Compound  Symmetry  Case  Theory  Remark  Result
RbScC2S4O2  P-1  -  PBEsol  -  V/N 19.8 Å^3/atom
Ca2ZnIn3  Cm  -  HSE06  -  DOS within ~0.2 eV of E_F 0.275 states/eV per atom
Cs2ZnO2  I4/mmm  -  PBEsol  -  formation enthalpy -1.31 eV atom⁻¹
MgIn2  P-62m  -  PBEsol  -  electron-phonon resistivity at 300 K 12.6 μΩ·cm
IrNi  Pm-3m  -  MACE-MPA-0 (machine-learned potential)  -  V/N 12.8 Å^3/atom
NiCo2SiGe  P-6m2  at 6 GPa  r2SCAN  -  DOS within ~0.2 eV of E_F 0.832 states/eV per atom; polarization-averaged intraband plasma energy 4.231 eV; basal-plane Drude plasma energy ħω_p 4.609 eV; ω_p ∥ c 3.349 eV; ⟨ρλ⟩ (orientational average) 10.73 10⁻¹⁶ Ω m²; basal-plane resistivity scaling figure of merit (ρ_0λ) 9.460 10⁻¹⁶ Ω m²
C54 TiSi2  Fddd  +1.2% uniaxial strain along [100]  MACE-MPA-0 (machine-learned potential)  -  ΔE vs. the undeformed cell 1.437 meV atom⁻¹; stress along the uniaxial loading direction (positive for tension) 2.731 GPa
AgYS2  I41/amd  -  HSE06  -  calculated energy gap 1.72 eV
Zr3PdPtNiAl3  P-6  -  MACE-MPA-0 (machine-learned potential)  -  formation enthalpy -0.83 eV atom⁻¹
LiCdPO4  I-4  -  r2SCAN  -  hole effective mass m_h* harmonically averaged over directions 3.721 m₀
HfNbZnIn  P4mm  -  PET-OMAD-S (machine-learned potential)  -  elastic tensor component C44 85.86 GPa; VRH Poisson's ratio 0.319; isotropic aggregate V_P 4.275 km/s; polycrystalline transverse sound velocity 2.203 km/s; elastic-constant Debye temperature T_D 279.5 K
Li2SiSSe2  Cmc2_1  -  PBEsol  -  static dielectric constant κ 7.9
Zn2Ge2P2SbAs  P1  +2.4% biaxial strain in the (001) plane  r2SCAN  -  V/N 23.0 Å^3/atom
TiCo2Ni  P4/mmm  -  r2SCAN+rVV10  doubtful  total magnetic moment per atom 0.45 μB/atom
Ta4Cr  R-3m  on the lattice of V4Cr  PBEsol  -  lowest zone-center optical phonon frequency (negative if imaginary) 175.7 1/cm
Ga3BNAs3  Cm  -  r2SCAN+SOC  -  formation enthalpy -0.14 eV atom⁻¹